Ge(100)-2×1 with the dangling bond of every dimer atom saturated by one H, etch step (*Ge)2(*GeH)GeH + NF2(g) → (*Ge)2(*GeH)Ge• + NHF2(g) (NF2• taking H), 1.28 nm² supercell
functional: r2SCAN+rVV10
N-H distance at the transition state (a bond that the reaction forms): 1.48 Å
scissile Ge–H bond length in the transition structure: 1.67 Å
TS imaginary frequency (lower bound): 971 cm^-1